| Crystal | Space group | System | Theory | Remark | Result |
|---|---|---|---|---|---|
| free-standing (001) slab of polar orthorhombic (Pca21) HfO$_{2}$ with 4 cation layers | - | P$_{s}$ along c, 1×2 surface mesh, O²⁻ added to and removed from the positive and negative faces respectively, 1 each per 52 Å² cell | LDA on r2SCAN+rVV10 geometries | not checked against measurements; it may have no barrier to the lower form; only metastable | surface energy (mean of both faces) 2.19 J/m2; energy relative to the bulk monoclinic (P21/c) phase 942.4 meV per cation; vacuum level at the polarization's positive face minus that at its negative face -0.83 eV |
| AbbA-BccB-CbbC-AccA-stacked 4-layer GaSe | - | sites labeled bottom to top, uppercase for anions and lowercase for cations | optB86b-vdW | not checked against measurements; sensitive to the choice of valence shells | spacing between the facing atomic planes of layers 1 and 2 (from the bottom) 3.205 Å; spacing between the facing atomic planes of layers 2 and 3 (from the bottom) 3.240 Å; spacing between the facing atomic planes of layers 3 and 4 (from the bottom) 3.205 Å |
| Ga-Zn-O in the amorphous phase (Ga:Zn at. ratio 5:1) | - | O atom (bonded to 3 Ga; 2.61 Å from the defect) at an O vacancy (charge +2; the missing O was bonded to 2 Ga and 1 Zn; nearest metals Ga at 2.1 Å, Ga at 2.5 Å, Zn at 2.6 Å, Ga at 2.9 Å and Ga at 3.3 Å) | HSE06 on r2SCAN geometries | such values missed their lab check; a learned potential made the glass; includes a lasting rearrangement of the glass | quadrupole coupling C_Q of ¹⁷O -4.76 MHz |
| pristine Au(111) | - | ordered monolayer of the carboxylic acid C12H24O3 (R-COOH → RCOO* + ½ H2, R = 11-hydroxyundecyl) | r2SCAN+rVV10 on rev-vdW-DF2 geometries | not checked against measurements; without the herringbone reconstruction; a small difference, which magnifies errors | reaction energy per added molecule (on going from 3.92 to 4.58 per nm², negative if favourable) -0.2 eV; reaction energy per added molecule (on going from 4.58 to 5.49 per nm², negative if favourable) -1.8 eV |
| Al(CH3CH(CH2)CH3)2(dmap) adsorbed on Al-terminated Ni2Al3(10-11) | - | dmap: 1-dimethylamino-2-propoxide | rev-vdW-DF2 | this method missed its lab check | adsorption energy (negative if bound) -2.00 eV; formation energy (against Al(s), CH4(g), H2O(g), NH3(g) and H2(g)) 6.08 eV |
| ZnF$_{2}$(110) with one added ZnF$_{2}$ unit | - | reaction Zn* + 2 F* + 2 SiBr4(g) → ZnBr2(g) + 2 SiFBr3(g) at the added Zn atom (originally bonded to 5 F), surface area of 1.65 nm² per cell | r2SCAN+rVV10 | this method missed its lab check on which materials etch | overall reaction energy per atom removed -0.19 eV |
| quartz (silicon dioxide) | P3$_{2}$21, #154 | $\mathrm{Al_{Si}}$-$\mathrm{C_{Si}}$ complex, net magnetization 1 μB (q = 0), 0 μB (q = -1) | DFT-HSE06 | one vibration describes it poorly; such values missed their lab check | Huang Rhys factor (charge 0, from the geometry of charge -1) 40; effective phonon energy (charge 0, along the 0/-1 configuration coordinate) 29 meV; Huang Rhys factor (charge -1, from the geometry of charge 0) 35; effective phonon energy (charge -1, along the 0/-1 configuration coordinate) 68 meV; emission width at 0 K (electron capture at charge 0) 0.54 eV |
| Ga$_{2}$O$_{3}$ in the amorphous state | - | O atom (of those within 4 Å) whose 1s level changes most at an O vacancy (charge 0) | HSE06 on r2SCAN geometries | such values missed their lab check; a learned potential made the glass; some sites include a lasting rearrangement of the glass | size of the quadrupole coupling C_Q of ¹⁷O (mean over 33 sites) 5.54 MHz; size of the quadrupole coupling C_Q of ¹⁷O (lowest of 33 sites) 2.67 MHz; size of the quadrupole coupling C_Q of ¹⁷O (highest of 33 sites) 7.45 MHz; scatter (1σ) of the size of the quadrupole coupling C_Q of ¹⁷O (over 33 sites) 1.07 MHz; size of the quadrupole coupling C_Q of ¹⁷O (mean over the 28 sites where it's bonded to 3 Ga) 5.75 MHz |
| hydroxyl-terminated α-Al$_{2}$O$_{3}$(0001) at a bridging OH coverage of 15.3 nm⁻² | - | Al atom (bonded to 3 O, and to O of the surface) of intact adsorbed Al(OiPr)3, 0.73 nm⁻² coverage | r2SCAN on r2SCAN+rVV10 geometries | - | Bader charge of Al (ground state) 2.48 e; Bader charge of Al (with the core hole, counting its charge) 2.96 e; adsorbate's gain of Bader electrons with the core hole (which overstates the charge transfer) 0.17 |
| In-Ga-O in the amorphous phase (In:Ga at. ratio 2:1) | - | O atom (bonded to 3 In and 1 Ga at 2.01 to 2.24 Å), pristine structure from quench run 4 | r2SCAN with semicore states | such values missed their lab check; a learned potential made the glass | quadrupole coupling C_Q of ¹⁷O -2.32 MHz |
| transition state of the gas-phase oxidative addition Ir(hfac)(CO)2 + CH3OH → IrH(CH3O)(hfac)(CO)2 | - | singlet path; hfac: hexafluoroacetylacetonate | ωB97X-D3(BJ) | - | O-H distance (breaking bond) 1.38 Å; O-H Mayer bond order (breaking bond) 0.35; Ir-O distance (forming bond) 2.06 Å; Ir-O Mayer bond order (forming bond) 0.53; Ir-H distance (forming bond) 1.65 Å; Ir-H Mayer bond order (forming bond) 0.61 |
| pristine (100) facet of TiN | - | one impact of a neutral 5 eV F atom, along the surface normal, projectile path 1.08 Å from N at the top and 1.12 Å from Ti 0.2 Å down from the top, 0 K slab, depths from the highest atom of the host, negative above it | r2SCAN molecular dynamics | one trajectory, not a mean | distance from the projectile to its nearest atom (at 50.8 fs) 1.96 Å; distance from the projectile to its nearest atom (at 62 fs) 2.01 Å; distance from the projectile to its nearest atom (at 86.3 fs) 2.20 Å; distance from the projectile to its nearest atom (at 122.5 fs) 2.09 Å; distance from the projectile to its nearest atom (at 228.9 fs) 1.74 Å; distance from the projectile to its nearest atom (at 304.7 fs) 1.77 Å |
| HfSiO4 | I41/amd | interstitial Ti | DD-RSH-CAM | a lower state may be missing; this method missed its lab check on levels | zero phonon line (hole capture at charge +2) 4.48 eV; relaxation energy (hole capture at charge +2) 1.17 eV; mean phonon energy (hole capture at charge +2) 81 meV; lower bound on the Huang Rhys factor (hole capture at charge +2) 14.6; classical barrier to nonradiative capture (hole capture at charge +2) 2.32 eV; emission peak if radiative (hole capture at charge +2) 3.30 eV |
| the reaction CH3OH* → CH2OH* + H* on Ru(0001) precovered with 1.3 dmpd per nm² | - | 1.59 nm² cell, dmpd: 2,4-dimethylpentadienyl | harmonic transition-state theory on rev-vdW-DF2 | this method missed its lab check on clean surfaces' barriers | log10 of the forward rate constant in s⁻¹ (200 °C) 6.5; log10 of the forward rate constant in s⁻¹ (300 °C) 7.5; log10 of the forward rate constant in s⁻¹ (400 °C) 8.2; log10 of the backward rate constant in s⁻¹ (300 °C, per site at unit coverages) 5.3 |
| N dangling bond backed by two Ga and one Al, with the N replaced by Se, near the Si$_{3}$N$_{4}$/polar Al$_{0.25}$Ga$_{0.75}$N interfaces | - | N-face Al$_{0.25}$Ga$_{0.75}$N(000-1)/Si$_{3}$N$_{4}$, interface no. 2, 1.1 Å on the Al$_{0.25}$Ga$_{0.75}$N side | DFT-r2SCAN | one site in one model; one charge is only metastable; includes a wider rearrangement of the stack; the carrier is trapped on other atoms nearby; the same calculation in HSE06 missed its lab check | transition level above valence band of Al0.25Ga0.75N (0/-1) 3.82 eV; transition level above valence band of Al0.25Ga0.75N (0/-2) 3.47 eV |
| amorphous mixed oxide of indium, gallium and zinc in the atomic proportions 1:1:2 | - | O atom (bonded to 3 In; 3.56 Å from the defect) at interstitial H (charge -1; as a hydroxyl; nearest metals Zn at 2.5 Å, Zn at 2.6 Å, Zn at 2.6 Å, Zn at 2.6 Å and In at 2.7 Å) | DFT-r2SCAN | such values missed their lab check; a learned potential made the glass; it may ionize in a larger cell; metals trap two of the electrons, and in HSE06 such forms are almost never as stable as charge +1; includes a lasting rearrangement of the glass | quadrupole coupling C_Q of ¹⁷O 4.69 MHz; field-gradient asymmetry η 0.35 |
| a perfect crystal of CsCl-type NiAl | - | pulled normal to (112) at 0 K with the lateral lattice held and no shear, in its smallest cell, which allows no slip, tension positive | DFT-PBEsol | - | normal stress (at 0% strain) 0.1 GPa; normal stress (at 3% strain) 8.5 GPa; normal stress (at 6% strain) 14.8 GPa; normal stress (at 9% strain) 19.4 GPa; normal stress (at 12% strain) 22.7 GPa; normal stress (at 15% strain) 25.1 GPa |
| bare W(110) | - | Cl atom (bonded to 3 W of the surface) of the adsorbed product of the step SiCl4 → SiCl3* + Cl*, coverage 0.88 per nm² | r2SCAN+rVV10 | the product may have lower forms | shortest bond length Cl-W (to the surface) 2.49 Å; longest bond length Cl-W (to the surface) 2.58 Å; height above the adsorbate-free surface's top heavy atom 1.9 Å |
| α-gallium(III) nitride | - | $\mathrm{Cd_{Ga}}$-$\mathrm{Mg_{Ga}}$ complex, charge -1, spin 1/2, about Cs symmetry, nucleus: N with 3 Ga at 1.91 to 1.92 Å and 1 Mg at 2.05 Å, 3.11 Å from the atom with the most spin | DFT-HSE06 | - | isotropic ¹⁴N hyperfine coupling a 4.59 MHz; axial ¹⁴N hyperfine coupling b (A∥ = a + 2b) 2.81 MHz; quadrupole coupling eQVzz/h of ¹⁴N -1.58 MHz; field-gradient asymmetry η 0.09; net spin on the atom (in its Voronoi cell) 0.051 electrons; net s spin on the atom (in its PAW sphere) 0.002 electrons |
| uncovered RuO$_{2}$(110) surface | - | reaction Ti(NMe2)4 → Ti(NMe2)3* + NMe2* (dissociative adsorption), A = 1.18 nm² per surface cell | RPBE//r2SCAN+rVV10 | not checked against measurements; its electronic state is in doubt; r2SCAN+rVV10's magnetism here may be an artefact | adsorption energy before reaction (negative if bound) 1.08 eV; reaction energy (from the separated reactants to the product, at the best site found) -1.06 eV |
| stibnite antimony(III) sulfide | Pnma, #62 | point defect $\mathrm{Bi_{S}}$, at the 4c position, 3 × Sb at ⟨d⟩ = 2.75 Å | r2SCAN+rVV10 with HSE06 band edges | this method missed its lab check | lowest stable charge -1 e |
| Cd/1T-PtS$_{2}$ monolayer with one upper-face S monovacancy (one Cd atom, no substrate) | - | - | HSE06+rVV10 on r2SCAN+rVV10 geometries | the same calculation in r2SCAN+rVV10 missed its lab check | binding energy (at its deepest site, against the free atom, positive if bound) 1.35 eV; energy relative to the free atom (at the transition state for passing through) 1.11 eV; energy relative to an adatom on the pristine sheet (at its deepest site) -1.13 eV; energy relative to an adatom on the pristine sheet (at the transition state for passing through) 1.34 eV |
| the reactant complex of the gas-phase protolysis InF2I + HI → InFI2 + HF | - | singlet | PW6B95-D3(BJ)//ωB97X-D3(BJ) | not checked against measurements | enthalpy at 298 K relative to the separated reactants -37.9 kJ/mol |
| monoclinic zirconium oxide | P2$_{1}$/c, #14 | vanadium substituting for Zr, charge -2, spin 3/2, about C1 symmetry, nucleus: V with 6 O at 2.05 to 2.30 Å, part of the defect and with the most spin | r2SCAN on HSE06 geometries | - | net spin on the atom (in its Voronoi cell) 2.612 electrons |